Computed values

tetragonal moly disilicide (MoSi2) (I4/mmm, no. 139), C11b-type structure, fully relaxed shear deformation in the (011)[100] system; DFT-PBEsol (remark: not checked against measurements; in r2SCAN an instability sets in before the peak); critical engineering shear strain at the stress peak 18.5 %
monoclinic hafnium(IV) oxide (P21/c, no. 14), N_O–N_O center, charge +3, spin 1/2, on the O site with 3 Hf at a mean 2.08 Å and the O site with 3 Hf at a mean 2.08 Å, about C1 symmetry, nucleus: Hf with 5 O at 2.00 to 2.11 Å and 2 N at 2.28 to 2.33 Å, 2.28 Å from the atom with the most spin; DFT-HSE06 (remark: the isotropic part lacks core polarization); ¹⁷⁷Hf HFC principal value Aii (lowest in magnitude) -6.96 MHz; hafnium-177 hyperfine interaction tensor eigenvalue with the middle absolute value -36.2 MHz; principal component of A(¹⁷⁷Hf) with the largest absolute value -39.1 MHz
the gas-phase dissociative electron attachment e⁻ + GaHFCl → GaHF⁻ + Cl; CCSD(T)//ωB97X-D3(BJ) (remark: not checked against measurements); thermodynamic energy threshold E_thr at 0 K 2.64 eV
low-density non-crystalline InGaZnO4 (mass density 5.53 g/cm³), In atom (bonded to 5 O; 3.62 Å from the defect) at interstitial H (charge +1; as a hydroxyl; nearest metals Zn at 2.4 Å, Zn at 2.4 Å, Zn at 2.4 Å, Ga at 2.4 Å and In at 2.7 Å); LAK on r2SCAN geometries (remark: such values missed their lab check, which had only other elements; a learned potential made the glass); quadrupole coupling constant C_Q of ¹¹⁵In 216 MHz
fluorine incorporated in place of oxygen in an amorphous Ga-Zn-O network (Ga-to-Zn ratio of 1 to 5), charge -1, as a fluoride ion, with two electrons trapped near it, with F bonded to Zn at 2.02 Å, Zn at 2.18 Å, Zn at 2.21 Å; DFT-r2SCAN (remark: a learned potential made the glass; in a larger cell the conduction band may take its electrons; the ion has left its site, so it's more like an interstitial near a neutral vacancy); ω_max of the defect (harmonic, host fixed) 349 cm⁻¹; Bader charge q_Bader of that F -0.81 e
H-passivated Ge(001)-2×1, band of the bend of H bonded to two Ge (mixed with the bend of GeH bonded to two Ge; the higher in wavenumber of 2 such; one mode per cell) at the reacting site after the step H* + H* → H2(g) (with both atoms from the first of two neighbouring top atoms that aren't dimerised (GeH-H and GeH-H); each site atom also has an outer H), supercell cross-section 2.6 nm²; DFT-PBEsol (remark: the product may have lower forms); harmonic frequency 687 cm⁻¹
pseudomorphic Co on bare TiN(111), ending in Ti; r2SCAN+rVV10 (remark: this method missed its lab check on wetting; the slab's magnetism may be an artefact; the reference is hcp Co, though this method puts fcc lower); per-atom energy of deposited monolayer 1 relative to the unstrained bulk metal (negative if the film wets the substrate) 0.16 eV; layer-resolved formation energy per atom, ML 2, relative to unstrained bulk metal 0.51 eV; layer-resolved formation energy per atom, ML 3, relative to unstrained bulk metal 0.49 eV; Δγ for the first monolayer, bulk-metal reference 0.33 J m-2
otherwise H-covered Si(001)-2×1, reaction I* + H* → HI(g) (recombinative desorption) at facing atoms of two dimer rows (Si-I and Ge-H), 2.36 nm² cell; rev-vdW-DF2//r2SCAN+rVV10 (remark: not checked against measurements; a state with two lone dangling bonds may have a lower, spin-polarized form); E_rxn to fully separated products 2.93 eV
orthorhombic nickel monosilicide (NiSi) (Pnma, no. 62), (101) face, outer planes as cut: Si/Si/Si/Si at depths of 0.0/0.6/1.4/2.0 Å, axes: 5.2 × 3.4 × 5.6 Å; rev-vdW-DF2 (remark: not checked against measurements); work function φ 4.90 eV; vs experimental value: NiSi (Pnma): work function = 4.84 eV
In-Ga-O in the amorphous phase (In:Ga at. ratio 3:1), O atom (bonded to 1 In and 2 Ga at 1.85 to 2.03 Å), quenched structure 4, no defects; DFT-r2SCAN (remark: such values missed their lab check; a learned potential made the glass); nuclear quadrupole coupling constant C_Q of ¹⁷O 6.15 MHz; electric-field-gradient (EFG) asymmetry η 0.44
step from cyclo[CCCH2CH2CHCHCHCH2]* and O* (initial state) to cyclo[CCCH2CH2CCHCHCH2]* and OH* (final state) on the Rh(211) facet; optB88-vdW//rev-vdW-DF2 (remark: not checked against measurements); ΔrE for separately adsorbed species 0.29 eV
V_O in a-In-Ga-O (In:Ga = 1:1), sample-averaged; HSE06 (relaxed in HSE06) (remark: a learned potential made the glass; not checked against measurements; the RPA puts such levels lower in energy); E_CBM − ε(+2/0), each charge state in its own ground-state site -0.21 eV
gas-phase reaction [AlMe2F]2 → 2 AlMe2F; a collision-limit estimate on CCSD(T)//PBE0-D3(BJ) (remark: not checked against measurements); log10 of an upper bound on the high-pressure rate constant in s⁻¹ at 200 °C 0.2; log10 of an upper bound on the high-pressure rate constant in s⁻¹ at 300 °C 3.7; log10 of an upper bound on the high-pressure rate constant in s⁻¹ at 400 °C 6.2
N vacancy in a stack of orthorhombic Hf0.5Zr0.5O2 between TiN(111) electrodes, located in the electrode at a distance of 1.2 Å from interface #1, CN = 6 (Ti), areal concentration 6.3×10¹³ cm⁻²; LAK (remark: one site in one model; far spins add noise; not checked against measurements); formation energy at the metal gate Fermi level, chemical potential from N2 molecules 3.08 eV
polar orthorhombic (Pca21) Hf0.5Zr0.5O2 with Ga on 6.25% of the cation sites and compensating vacancies on 1.56% of the O sites, (001) film at +1% biaxial strain, one quasi-random Hf15Zr15Ga2O63 cell, uniform polarization reversal through the tetragonal structure; r2SCAN+rVV10 (remark: the tetragonal structure is distorted); mean anion displacement between the two polarization states, relative to the cations 0.459 Å; Z* of an anion averaged over its travel -1.92 e
*HCN → *CN + *H on t-WSi2(112) (tetragonal phase, Si-terminated); optB88-vdW//rev-vdW-DF2 (remark: the same calculation in rev-vdW-DF2 missed its lab check); transition-state energy referenced to the vapor-phase reactant -0.19 eV
(42-61) twin boundary in hexagonal close-packed ruthenium; r2SCAN + Landauer transport (remark: this method missed its lab check); resistance-area product 0.687 fΩ m²; average probability of electron reflection 50.4 %; specific Landauer conductance (per unit area) 0.7336 ×10¹⁵ S/m²
electron-impact cracking of ReF4 gas to ReF3⁺ + F + 2e⁻; B2GP-PLYP-D3(BJ)//ωB97X-D3(BJ) (remark: not checked against measurements); thermodynamic energy threshold E_thr at 0 K 13.53 eV
the reaction MoN(CO)2* → Mo(CO)2* + N* on Mo/N-terminated β-Mo2N(001); harmonic transition-state theory on r2SCAN+rVV10//rev-vdW-DF2 (remark: the same calculation in rev-vdW-DF2 missed its lab check on barriers; the surface itself rearranges; the barrier may be far too high, as the path may not begin at the reactant's lowest pose); log10 of the reverse rate constant in s⁻¹ at 300 °C, per site at unit coverages 2.0
alpha-cristobalite SiO2 (101) surface, single silanol coverage 4.9 /nm², reaction O-SiH(NMe2)2* + H2O → O-SiH(NMe2)(OH)* + HNMe2 (co-reactant's ligand exchange; following O-H* + SiH(NMe2)3 → O-SiH(NMe2)2* + HNMe2; the grafted Si is bonded to one O of the surface), periodic surface cell, 1.63 nm²; RPBE//r2SCAN+rVV10 (remark: r2SCAN+rVV10 missed its lab check on barriers; a higher saddle may lie on the way); activation barrier from the adsorbed state 1.17 eV; apparent activation energy (TS relative to the separated reactants) 1.01 eV
bare Cu(111), ordered monolayer of the amine C18H39N (R-NH2 → RNH2*, R = octadecyl), 4.55 molecules per nm², 1 per cell; optB88-vdW on rev-vdW-DF2 geometries (remark: not checked against measurements); grafting energy per molecule from the vapour onto the ungrafted surface (favourable when negative) -2.65 eV
gaseous NbBr⁻, sextet, anion of: niobium monobromide; PBE0-D3(BJ)//ωB97X-D3(BJ) (remark: a ground state's spin is unsure); electronic energy difference E(quartet) − E(sextet) 0.45 eV
vacant O site with 2 N occupying 2 adjacent O sites, near the amorphous HfO2/amorphous In3GaZn2O8 interface, z = 0.5 Å into amorphous In3GaZn2O8, with z = 0 at interface 1; TASK (remark: one site in one model; the defect moves or rebonds away from this site; includes a wider rearrangement of the stack; the same calculation in HSE06 missed its lab check); (+3/0) charge transition level above the VBM of amorphous In3GaZn2O8 1.04 eV
polar orthorhombic (Pca21) HfO2 with Co on 6.25% of the cation sites and compensating vacancies on 3.12% of the O sites, stress-free, one quasi-random Hf30Co2O62 cell; r2SCAN+rVV10; unit-cell volume per cation site 33.09 Å^3; mean polar off-site displacement of the anion sublattice from fluorite 0.263 Å; total spin magnetic moment per cell, from a ferromagnetic starting configuration 6 μB
AlN (wurtzite), Sc content 8.33% of cation sites, (0001) film, +1% epitaxial strain, one Al44Sc4N48 SQS supercell; r2SCAN+rVV10; unit-cell volume per cation site 21.58 Å^3; c/a axial ratio 1.560; mean internal coordinate u 0.3876; (σxx + σyy)/2 with z along the plane normal, tensile positive 4.1 GPa
Al(N(CH3)2)2(iPr-amd) adsorbed on Al/Co-terminated CoAl(110), iPr-amd: N,N'-diisopropylacetamidinate; rev-vdW-DF2 (remark: this method missed its lab check on binding energies); harmonic Gibbs free energy of adsorption at 10 Pa and 200 °C -0.14 eV; harmonic Gibbs free energy of adsorption at 10 Pa and 300 °C 0.23 eV; harmonic Gibbs free energy of adsorption at 10 Pa and 400 °C 0.60 eV
the 180° domain wall on (10-10) in wurtzite Al0.833Sc0.167N, the zigzag inversion boundary IDB*, one random arrangement of 216 sites; r2SCAN+rVV10; Al mean bond length (domain interior) 1.900 Å; Sc mean bond length (domain interior) 2.062 Å; ⟨d(Al)⟩ at the DW 1.894 Å; ⟨d(Sc)⟩ at the DW 2.066 Å
hydroxylated β-Ga2O3(010), with 5.8 terminal OH and 5.8 bridging OH per nm², etch step *Ga + *OH + HF(g) → *Ga-F + H2O(g) (HF turning OH into H2O), supercell cross-section 1.37 nm²; RPBE//r2SCAN+rVV10 (remark: not checked against measurements); energy barrier from the adsorbed reactants to the transition state 0.26 eV; E(TS) − E(separated reactants) -0.28 eV; reverse barrier height measured from the adsorbed product state 0.37 eV
wurtzite zinc monoxide (P63mc, no. 186), H_O center, direction-averaged, defect charge +1, carrier-phonon scattering not included; r2SCAN + T-matrix and Boltzmann transport (remark: this method missed its lab check on dopants that give free carriers; the defect's scattering is probably a little low; rough, as an atom is too loosely held to be harmonic); lattice thermal conductivity κL (300 K, 1e17 defects/cm³) 48.0 W/(m K); lattice thermal conductivity κL (300 K, 1e18 defects/cm³) 47.4 W/(m K); κph (T = 300 K, n_def = 1 × 10¹⁹ cm⁻³) 42.7 W/(m K); κL at 300 K with 1 × 10²⁰ defects/cm³ 26.5 W/(m K); phononic thermal conductivity at 300 K with 1 × 10²¹ defects per cubic centimetre 9.46 W/(m K)
gas-phase dissociative electron attachment e⁻ + ZrF(NMe2)2 → Zr(NMe2)2 + F⁻; PBE0-D3(BJ)//ωB97X-D3(BJ) (remark: not checked against measurements; a ground state's spin is unsure); thermodynamic energy threshold E_thr at 0 K 3.61 eV
reaction AlH(Me-amd)* → Al(Me-amd)* + H* on Al/Ir-terminated IrAl(110), Me-amd: N,N'-dimethylacetamidinate; harmonic transition-state theory on optB88-vdW//rev-vdW-DF2 (remark: the same calculation in rev-vdW-DF2 missed its lab check on barriers; a bond is so stretched that an adsorbate may be little more than its pieces); base-10 logarithm of the forward reaction rate constant in s⁻¹ at 200 °C 11.4; base-10 logarithm of the forward reaction rate constant in s⁻¹ at 300 °C 11.8; base-10 logarithm of the forward reaction rate constant in s⁻¹ at 400 °C 12.0
a-Si3N4 slab terminated by NH2 (4.3 nm⁻²) and NH (4.3 nm⁻²), bis(2,4-dimethylpentadienyl)ruthenium adsorbed on a full inhibitor layer of acetic acid (bound by AcOH + NH2* → C2H3O2* + NH3; 4.3 per nm²), less one molecule per cell,, simulation cell cross-section 1.16 nm²; ωB97M-V//r2SCAN+rVV10 (remark: not checked against measurements; one patch of a glass that a learned potential made; the slab has a lower form); energy of molecular adsorption, with negative values meaning bound -1.06 eV